Ba2 I1 Sb1 in P3m1, no. 156
functional: HSE
calculated maximum gap around the Fermi energy: 2.121 eV
calculated energy separation between the highest filled and lowest empty states: 2.121 eV

Ge1 N8 Si5 in I-4, no. 82
functional: revPBE
calculated maximum gap around the Fermi energy: 3.678 eV
calculated energy separation between the highest filled and lowest empty states: 3.678 eV

C5 Si4 Sn1 in P3m1, no. 156, Ge-for-Si substitution (Ge_Si) (site 4 of 4), 1 in 16
functional: r²SCAN
calculated maximum gap around the Fermi energy: 1.331 eV
calculated energy separation between the highest filled and lowest empty states: 1.331 eV

N4 Sn3 in P31c, no. 159, neutral N-site vacancy (V_N) (site 3 of 4), 28-atom cell
functional: GGA-PBEsol
calculated maximum gap around the Fermi energy: 0.952 eV
calculated energy separation between the highest filled and lowest empty states: 0.000 eV
observed: undoped N4 Sn3 (γ, spinel, Fd-3m): band gap = 1.55 eV

Al12 As9 P2 Sb1 in Pm, no. 6
functional: GGA-PBE
calculated maximum gap around the Fermi energy: 1.294 eV
calculated energy separation between the highest filled and lowest empty states: 1.294 eV

Cu3 In2 O6 Sc1 in C2/m, no. 12
functional: PBE0
calculated maximum gap around the Fermi energy: 3.083 eV
calculated energy separation between the highest filled and lowest empty states: 3.083 eV

Mg2 O8 Zr3 in P6₃mc, no. 186
functional: PBE0@PBE
calculated maximum gap around the Fermi energy: 6.782 eV
calculated energy separation between the highest filled and lowest empty states: 6.782 eV

Ge1 Hf5 N8 in Pm, no. 6, neutral Hf-site vacancy (V_Hf) (site 3 of 5), 28-atom cell
functional: HSE06@PBE
remark: doubtful
calculated maximum gap around the Fermi energy: 1.057 eV